Simulation summary

crystal & system & functional & result \\
\hline
iPr-amd adsorbed on Ni-terminated δ-Ni2Si(100) (axes b < a < c) & iPr-amd: N,N'-diisopropylacetamidinate & rev-vdW-DF2 & d$_{min}$(N–Ni), adsorbate N to surface Ni 1.94 Å; d$_{min}$(N–Si), adsorbate N to surface Si 1.90 Å; r$_{max}$(C–C), adsorbate-internal bonds 1.53 Å; longest intra-adsorbate C-N bond length 1.51 Å \\
N$_2$/NiAl(110), clean surface & coverage 1.08 per nm², intact & RPBE & d$_{min}$(N_ads-Ni_surf) 1.88 Å \\
NO adsorbed on bare Ni(111) & coverage 1.20 per nm², intact & RPBE & d$_{min}$(N_ads-Ni_surf) 1.89 Å \\